Computed values

[RPBE] coherently strained Fe on Pd(110) (remark: the same calculation in r2SCAN+rVV10 missed its lab check on wetting; the slab's magnetism may be an artefact): layer 2 addition energy per atom, relative to the equilibrium bulk metal = 0.59 eV, layer 3 addition energy per atom, relative to the equilibrium bulk metal = -0.09 eV, energy per atom for the first ML to go subsurface, under the outermost substrate layer = -0.30 eV
[r2SCAN-D4//PBE0-D3(BJ)] gas-phase reaction BMe2(NHiPr) → BMe2(NH2) + propene (remark: not checked against measurements): HTS − H_reactants at 298 K, single step = 325.3 kJ/mol
[PBE0-D3(BJ)/SMD//B3LYP-D4] SiON wet-etch step in which HF cleaves the Si-N bond of the model cluster Si(OSiH₃)₂(NH₂)-NHSiH₃ in water, 3 further explicit waters, etchant at 1 mol/L, an alternative to the lowest path found, associative path (remark: this method missed its lab check; ωB97M-V's Si-N barriers are far below those from measured etch rates): overall free-energy barrier ΔG‡ (25 °C, largest climb from the reactants or any earlier minimum) = 62.3 kJ/mol
[PBE0-D3(BJ)//ωB97X-D3(BJ)] gas-phase dissociative electron attachment e⁻ + AuMe(PF3) → AuMe + PF3⁻ (remark: not checked against measurements): Eth (thermochemical, 0 K) = 1.73 eV